Ge dangling bond back-bonded to three Ge atoms near the GeO2/Ge(001) interface, 1.5 Å deep in Ge, measured from interface 2; TASK (remark: one site in one model; one charge is only metastable; the same calculation in HSE06 failed its lab check on Si and SiC); energy of the 0/-1 charge transition level above the valence-band maximum of germanium: -0.08 eV
a Ge dangling bond (backed by two Ge and one O) near the interface of Al2O3 on Ge(001), 0.2 Å into the Ge from interface 2, the lower (001) face of Ge against Al2O3; TASK (remark: one site in one model; the same calculation in HSE06 failed its lab check on Si and SiC); energy of the +1/-1 charge transition level above the valence-band maximum of germanium: 0.17 eV